{"compound": "hydroxylated monoclinic ZrO2(-111), with 4.5 bridging OH per nm²", "system": "surface O atom (bonded to 3 Zr, and to Hf of the adsorbate; 0.9 Å below the adsorbate-free surface's top heavy atom) beside the adsorbed product of the step O-H* + Hf(NMe2)4 → O-Hf(NMe2)3* + HNMe2, coverage 0.75 per nm²", "method": "r2SCAN+rVV10", "remark": "the product may have lower forms", "shortest O–Zr bond length [Å]": 2.20, "largest bonded O–Zr distance [Å]": 2.35, "oxygen–hafnium bond distance to the adsorbate [Å]": 2.18}
{"compound": "cubic In2O3", "system": "interstitial H atom, charge +1, C1 symmetry, local vibrational mode: the 4th highest of 4, mostly of atoms other than the defect's H, in a phonon gap", "method": "r2SCAN meta-GGA", "normalized kinetic energy distribution (KED) weight in the mode for a neighboring O atom 0.99 Å away from the defect's H": 0.58}
{"compound": "N on O's site in amorphous In-Ga-Zn oxide (In:Ga:Zn = 1:2:1)", "method": "HISS", "remark": "a learned potential made the glass; not checked against measurements, and a related check on crystals missed; the sites that gave a value needn't be typical", "site-to-site standard deviation of the oxygen vacancy filling energy (from ½N2, charge 0 → -1, E_F at the conduction band minimum) [eV]": 0.43, "site-to-site standard deviation of the oxygen vacancy filling energy (from ½N2, charge +2 → -1, E_F at the conduction band minimum) [eV]": 0.57}
{"compound": "lone Ni atom on a substrate-free pristine 1H-WSe2 single layer", "method": "r2SCAN+rVV10", "remark": "this method missed its lab check", "binding strength at the deepest site, measured from the isolated atom (positive if bound) [eV]": 2.60, "transition-state energy relative to the isolated atom, for passage through the sheet [eV]": -1.16, "relative energy of the deepest site (zero: Ni atom in its bulk) [eV]": 2.25, "transition-state energy for passing through the sheet, relative to bulk Ni [eV]": 3.68}
{"compound": "a-InGaZnO4 model prepared by cooling at 3 K/ps", "system": "O atom (bonded to 2 In and 1 Ga at 1.85 to 2.13 Å), melt-quench model no. 2, without defects", "method": "LAK on r2SCAN geometries", "remark": "such values missed their lab check; a learned potential made the glass", "C_Q (e²qQ/h) of ¹⁷O [MHz]": 5.55}
{"compound": "gas-phase dissociative electron attachment e⁻ + SiCl2(NMe2)2 → SiCl(NMe2)2⁻ + Cl", "method": "PBE0-D3(BJ)//ωB97X-D3(BJ)", "remark": "not checked against measurements", "thermodynamic threshold energy at 0 K [eV]": 3.33}
{"compound": "oxidative addition Rh(CH2CHCH2)(CO)(g) + HCl(g) → RhH(CH2CHCH2)Cl(CO)(g)", "method": "ωB97X-D3(BJ)", "q(Rh) (Hirshfeld, product) [e]": 0.35}
{"compound": "(111)-oriented TiN with O on every N site of the next growth layer and H attached to one of every three such O atoms", "system": "O atom (in CH3O3S, which has no bond to the surface; bonded to S; accepting an H bond from O; one of 3 alike) of reacted MeSO3H (split into CH3O3S (with no bond to the surface) and H (on O)), θ = 1.08 nm⁻²", "method": "r2SCAN+rVV10", "remark": "an idealized termination; other products may be lower", "oxygen–sulfur bond length [Å]": 1.46, "H···A contact length of the accepted hydrogen bond (D = O) [Å]": 1.76, "height h above the top non-H atom of the adsorbate-free slab [Å]": 2.4}
{"compound": "wurtzite GaN", "space_group": "P63mc", "system": "Mg–vacancy defect pair (Mg_Ga–V_Ga), charge -1, spin 3/2, about C1 symmetry, nucleus: N with 3 Ga at 1.93 Å, 3.51 Å from the atom with the most spin", "method": "HSE06 hybrid DFT", "isotropic ¹⁴N hfcc [MHz]": 12.2, "axial part b of the ¹⁴N hyperfine interaction (A∥ = a_iso + 2b) [MHz]": 12.2, "e²Qq/h (¹⁴N) [MHz]": 3.88, "EFG asymmetry (V_xx − V_yy)/V_zz": 0.03, "spin-up minus spin-down electron count in the atom's Voronoi cell [electrons]": 0.805, "site-projected net spin of s character (PAW sphere) [electrons]": 0.023}
{"compound": "α-Al2O3", "space_group": "R-3c", "system": "Cl-on-O substitution, ground-state structure at each charge state q", "method": "HSE06 hybrid DFT", "remark": "not checked against measurements", "lowest principal elastic dipole moment at charge +1 and E_F = E_v (positive sign: defect expands the lattice) [eV]": 10.7, "intermediate principal value of the elastic dipole tensor (positive = expansive) for charge state +1, Fermi level at the VBM [eV]": 15.8, "maximum principal elastic dipole, charge +1, E_F − E_VBM = 0 (positive for expansion) [eV]": 28.3}
{"compound": "C2H6 adsorbed on the Si-terminated NbSi2(10-12) surface", "method": "rev-vdW-DF2", "adsorbate C–H bond length [Å]": 1.10, "C–C bond distance in the adsorbate [Å]": 1.53}
{"compound": "wurtzite BeO", "system": "Y-on-Be substitution", "method": "DD-RSH-CAM", "remark": "an unsure finite-size correction; the host's gap may be too wide; this method missed its lab check", "(5-/3-) transition level above the valence band [eV]": 10.92, "(5-/3-) transition level below the conduction band [eV]": 0.76}